DFT results

Compound	Space group	Case	Method	Remark	Result
ordered YSc0.5Al0.5N2(0 1 0) surface	C2/m	slab thickness = 6.5 Å	HSEsol	doubtful: the cells may differ in a second way, such as a distortion that only some of them made, so their differences needn't come from the stated change	electron affinity χ 1.68 eV
BiPd12Y3	P4/mmm	neutral V_Pd (site 5 of 5), simulation box of 32 atoms	mBEEF	-	average DOS within approximately ±0.4 eV of the Fermi level 0.438 states/eV per atom
ordered GaP0.125As0.875	Cmm2	neutral As_Ga (site 4 of 4), simulation box of 32 atoms	WC	-	theoretical largest eigenvalue gap in the neighborhood of the Fermi level 0.285 eV; theoretical energy gap between occupied and unoccupied states 0.285 eV
SnLiAs	R-3m	neutral Sn_Li, 24-atom supercell, referenced to the pure elements	PBEsol+D3	doubtful: it includes the strain energy of another functional's geometry	ΔE_f 1.97 eV